Calculated properties

Calculations on MgPH (P42/mbc) with HSE yield a calculated least direct gap of 3.05 eV, a density of 1.78 g/cm³ and an energy above competing phases of 42 meV/atom.

With r2SCAN+U, we obtain for a neutral vacant O site in K₃Mn₂HfO₆ (C2) a change of the net moment by a vacancy of 2 μB.

Calculations on VRe₄B₃ (I4/mcm) with GGA-PBEsol yield a bulk modulus of 371 GPa.

Calculations on the (210) surface of La2InGe2 (P4/mbm) with r²SCAN yield a surface energy of 0.82 J/m2.

With r2SCAN+rVV10, we obtain for Ca₅Bi₂I₄ (P2/m) a shear modulus of 13 GPa and a Young's modulus of 32 GPa.

Calculations on K2SrO2 (Pbcn) with r2SCAN+rVV10 yield a density of 3.08 g/cm³, an energy above competing phases of 103 meV/atom and a cohesive energy of 3.74 eV/atom.

With r2SCAN+rVV10, against HSE06's band edges, we obtain for As at the Se position in Ge₂SiSe₄Br₄ (P222₁) a defect's acceptor level, above the valence-band top of 1.71 eV, a peak energy of the acceptor's emission of 0.60 eV and a defect's classical barrier to capture of 0.19 eV.

With r²SCAN, we obtain for a neutral Ti vacancy in TiCoRh2 (P4/mmm) a change of the net moment by a vacancy of 1.9 μB.

With r²SCAN, we obtain for Li2HfZrCo2Si2 (P-4m2) a volume of 13.0 Å³/atom.

Calculations on PdPtGa₂Al (P3m1) with r²SCAN yield a shear modulus of 56 GPa and a Young's modulus of 148 GPa.

With r²SCAN, we obtain for Ba2Sr2CdSc2HfO8Te2 (I-4m2) a shear modulus of 51 GPa and a Young's modulus of 129 GPa.

Calculations on a neutral K vacancy in K3Au4Te4 (P63/mmc) with r²SCAN yield a change of the net moment by a vacancy of 0.00 μB.